DFT results

Compound	Space group	System	experimental value	Method	Remark	Result
Ba2SrCaCd intermetallic	No. 123	-	-	PBEsol	-	minimum optical phonon frequency ω_min at the Γ point (imaginary modes negative) 13.70 cm-1
Cd3HgSe4	I-42m	-	-	r2SCAN	-	computed band gap 0.59 eV
Tl2BaSn2Te4 (thallium barium tin telluride)	No. 12	-	-	HSE06	-	average nearest-neighbor distance at the 14-coordinate Tl site 3.978 angstrom
Lu2SnN	R-3m	-	-	LDA	-	volume 18.1 Å³/atom
ordered Zn0.25Hg0.75Se0.5Te0.5	No. 35	-	-	r2SCAN	-	volume 30.6 Å³/atom
Ca3SeC3	No. 65	+1.5% uniaxial strain parallel to [010]	-	DSH	-	computed band gap 1.51 eV
ordered Sn0.5Ge0.5	No. 164	-0.8% (0001) biaxial strain	-	r2SCAN	-	D(E) averaged from about 0.2 eV below to about 0.2 eV above EF 0.197 states/eV per atom; mean Fermi velocity ⟨vF⟩ 4.633 10⁵ m/s; elastic strain energy 1.319 meV per atom; average in-plane stress (tensile positive) -0.822 GPa
Al3PBi2	No. 156	constrained to the Al3PSb2 lattice	-	HSE12	-	computed band gap 0.48 eV
RbNaMg2As2	P4mm	-	-	r2SCAN	-	minimum optical phonon frequency ω_min at the Γ point (imaginary modes negative) 74.93 cm-1; ε∞ (isotropic average) 6.293; n∞ (orientational average) 2.509
LiIn3 intermetallic	No. 139	-	-	PBEsol	-	D(E) averaged from about 0.2 eV below to about 0.2 eV above EF 0.362 states/eV per atom; mean Fermi velocity ⟨vF⟩ 11.50 10⁵ m/s
RhAg5	P4/mmm	-	-	SevenNet-l3i5 (machine-learned potential)	-	minimum optical phonon frequency ω_min at the Γ point (imaginary modes negative) 51.37 cm-1
CaMg2La	Fm-3m	-	-	HSE06	-	D(E) averaged from about 0.2 eV below to about 0.2 eV above EF 0.691 states/eV per atom; mean Fermi velocity ⟨vF⟩ 4.984 10⁵ m/s
stannite CZTS	-	+1.5% uniaxial strain parallel to [100]	-	r2SCANh	-	computed band gap 1.03 eV
Sc2HfCo3 intermetallic	No. 123	-	-	PBEsol	-	D(E) averaged from about 0.4 eV below to about 0.4 eV above EF 0.600 states/eV per atom; near-EF spin polarization 15.38 %; frequency of the highest optical mode at Γ in the computed cell 299.6 cm-1; highest spin moment of any atom 0.581 μ_B
TlGa4AlP6 (thallium gallium aluminum phosphide)	No. 156	-	-	PET-OMat-S (machine-learned potential)	-	volume 22.0 Å³/atom
CrIr5 intermetallic	No. 189	-	-	r2SCAN	-	volume 13.8 Å³/atom
tetragonal hafnium oxide	-	-1% uniaxial strain parallel to [110]	HfO2 (phase not stated): static permittivity = 25 (gate dielectric)	r2SCAN	-	εs 94.2
PtPdGe2S4Se2	No. 8	-	-	r2SCAN+rVV10	-	average bond length from Pt to its 4 closest atoms 2.378 angstrom; average bond length from Pd to its 4 closest atoms 2.393 angstrom
vanadium monoselenide (VSe)	No. 194	-1% uniaxial strain parallel to [0001]	-	SCAN	not the ground state	magnetic moment 1.50 μB/atom
SrCaRuH6 (strontium calcium ruthenium hydride)	No. 216	-	-	HSE06	doubtful: it includes the strain energy of another functional's geometry	mixing enthalpy with respect to Fm-3m Sr2RuH6 and Fm-3m Ca2RuH6 11.02 meV per atom
RuSn2 intermetallic	No. 140	-1% (110) biaxial strain	-	HSE06	-	computed band gap 0.00 eV
PbHg3Te4	P-43m	-	-	PBEsol	-	volume 37.5 Å³/atom
SnZr2S2Se4	No. 156	+1.2% uniaxial strain parallel to [11-20]	-	rVV10	without LO-TO splitting	highest phonon wavenumber at q = 0 (without LO–TO splitting) 301 cm-1
Y4HfRu intermetallic	No. 123	-	-	PBEsol	-	minimum optical phonon frequency ω_min at the Γ point (imaginary modes negative) 33.85 cm-1